Computed values

orthorhombic Sc4GaSnO (Cmcm, no. 63) was studied in r²SCAN, where its magnetic moment per atom equals 0.1 μB/atom.